Computed values

PBEsol on HSE06 geometries run on MgO in Fm-3m, interstitial H, charge 0, spin 1/2, about Td symmetry, nucleus: Mg with 6 O at 2.06 to 2.11 Å, 3.51 Å from the atom with the most spin, mean of 12 alike (remark: this charge is never the stable one; the isotropic part lacks core polarization) finished: isotropic hyperfine constant a(²⁵Mg) = -1.17 MHz, magnesium-25 anisotropic HFCC b defined by A∥ = a_iso + 2b = -0.16 MHz